## hexagonal MoPdGa (P-6m2, #187)
r2SCAN results
ab-plane electron-phonon resistivity at 300 K: 53.96 μΩ·cm
phonon contribution to the c-axis resistivity at 300 K: 53.97 μΩ·cm
λ<sub>ep</sub>: 1.082
mean free path of electrons at 300 K: 2.155 nm

## AlB2-type magnesium diboride
LDA results
density of states within about 0.4 eV of the Fermi energy: 0.230 states/eV per atom

## trigonal GaBNSb (P3m1, #156)
PBEsol results
cell volume per atom: 14.9 Å^3/atom

## monoclinic Cu<sub>2</sub>CdIn<sub>2</sub>Se<sub>5</sub> (Cm, #8)
r2SCAN results
formation energy per atom: -0.59 eV per atom